{"formula": "β-Si3N4(0001) surface terminated with 6.0 NH2 and 6.0 NH per nm²", "case": "band of the antisymmetric C-H stretch of CH3 bonded to O (4 modes per cell) at the reacting site after the step N-H* + Si(nPr)(OMe)3 → N-Si(nPr)(OMe)2* + MeOH, 1.5 nm² surface cell", "xc": "r²SCAN+rVV10", "remark": "the product may have lower forms", "average interatomic distance in the bonds that stretch [Å]": 1.095, "Cartesian spring constant between the bonded atoms along the internuclear axis [eV/Å²]": 29.2}
{"formula": "α-cristobalite SiO2(101) with 4.9 single silanols per nm²", "case": "band of the Mo-Cl stretch of Cl bonded to Mo (mixed with the Mo-S stretch of SH bonded to Mo; one mode per cell) at the reacting site after the step O-MoOCl3* + H2S → O-MoOCl2(SH)* + HCl (earlier: MoOCl4 binds at O-H and loses Cl as HCl), 1.6 nm² cell", "xc": "r²SCAN+rVV10", "remark": "the product may have lower forms", "average interatomic distance in the bonds that stretch [Å]": 2.337, "Cartesian spring constant between the bonded atoms along the internuclear axis [eV/Å²]": 9.1}
{"formula": "hydroxylated α-Al2O3(0001), with 15.3 bridging OH per nm²", "case": "band of the symmetric C-H stretch of CH3 bonded to C (2 modes per cell) at the reacting site after the step Ru(dmbd)(CO)3 → Ru(dmbd)(CO)2* + CO (dmbd = 2,3-dimethylbutadiene), 1.4 nm² cell", "xc": "PBEsol", "remark": "the product may have lower forms", "average interatomic distance in the bonds that stretch [Å]": 1.105}
{"formula": "aminated monoclinic HfO2(001), with 3.8 bridging NH2 and 3.8 bridging OH per nm²", "case": "band of the antisymmetric N-H stretch of NH2 bonded to two Hf (2 modes per cell) at the reacting site before the step N-H* + MoO2Cl2 → N-MoO2Cl* + HCl, 1.1 nm² cell", "xc": "r²SCAN+rVV10", "average interatomic distance in the bonds that stretch [Å]": 1.014, "Cartesian spring constant between the bonded atoms along the internuclear axis [eV/Å²]": 40.9}